DFT results

Zr substituting for Cd in wurtzite cadmium telluride (P6₃mc, #186) (1 in every 18 substituted) was studied in r²SCAN (remark: doubtful: the moment doesn't fit the electron count, so bands are partly filled on this k-mesh), where its net spin magnetisation per cell equals 1.75 Bohr magnetons and its maximum site-projected spin moment equals 1.094 Bohr magnetons.

A neutral Zn vacancy (site 1 of 2) in Mg₃Cd₂Zn₂O₇ (Cm, #8) (42 atoms/cell) was studied in LDA, where its net spin magnetisation per cell equals 1.993 Bohr magnetons and its maximum site-projected spin moment equals 0.376 Bohr magnetons.

Ru substituting for In in beta-indium monoselenide (P6₃/mmc, #194) (1 in every 16 substituted) was studied in rVV10, where its net spin magnetisation per cell equals 0.917 Bohr magnetons and its maximum site-projected spin moment equals 0.479 Bohr magnetons.

Within r²SCAN, Se substituting for Cu (site 1 of 3) in Cu₃Mo₂O₉ (P-1, #2) (1 in every 6 substituted) (remark: doubtful) is found to have a net spin magnetisation per cell of 3 Bohr magnetons.